{"compound": "Ba3Ga2", "space_group": "C2/c", "system": "(110) surface, 18.4 Å film", "method": "GGA-PBEsol", "surface formation energy [J m⁻²]": 0.42}
{"compound": "PbF3", "space_group": "Fm-3m", "system": "(001) surface, 18.0 Å film", "method": "GGA-PBEsol", "surface formation energy [J m⁻²]": 0.18}
{"compound": "Pb₄SnSSe₄(110)", "space_group": "I4/m", "system": "13.5 Å film", "method": "HSE", "surface formation energy [J m⁻²]": 0.23}
{"compound": "Ru3ZnSi2", "space_group": "P4/mmm", "system": "(101) surface, 11.1 Å film", "method": "HSE", "remark": "doubtful: it includes the strain energy of another functional's geometry", "surface formation energy [J m⁻²]": 2.55}
{"compound": "Li₂CaI₄(110)", "space_group": "C2/m", "system": "17.3 Å film", "method": "HSE", "surface formation energy [J m⁻²]": 0.16}
{"compound": "Ti₄Fe₅Ga(101)", "space_group": "P4/mmm", "system": "5.7 Å film", "method": "GGA-PBEsol", "surface formation energy [J m⁻²]": 3.01}
{"compound": "VIr₈(110)", "space_group": "I4/mmm", "system": "11.4 Å film", "method": "MACE-MPA-0 (machine-learned potential)", "surface formation energy [J m⁻²]": 2.53}
{"compound": "CaAuAs", "space_group": "P63mc", "system": "(11-20) surface, 4.4 Å film", "method": "TM", "remark": "doubtful: it includes the strain energy of another functional's geometry", "surface formation energy [J m⁻²]": 0.99}
{"compound": "Ga (gallium)", "space_group": "Cmcm", "system": "(110) face, 15.7 Å film", "method": "SOGGA", "remark": "doubtful: it includes the strain energy of another functional's geometry", "surface formation energy [J m⁻²]": 0.64, "measured": "Ga (Cmce): mean surface energy = 0.767 J/m² (283 to 293 K)"}
{"compound": "Na4UO5", "space_group": "I4/m", "system": "(001) surface, 6.9 Å film", "method": "r2SCAN+D3(BJ)", "remark": "doubtful: it includes the strain energy of another functional's geometry", "surface formation energy [J m⁻²]": 0.79}
{"compound": "Mg2Zn3S5", "space_group": "I-4m2", "system": "(100) surface, 7.7 Å film", "method": "HSE", "surface formation energy [J m⁻²]": 0.51}
{"compound": "MoRh₄(110)", "space_group": "I4/m", "system": "12.8 Å film", "method": "rev-vdW-DF2", "remark": "doubtful: it includes the strain energy of another functional's geometry", "surface formation energy [J m⁻²]": 2.92}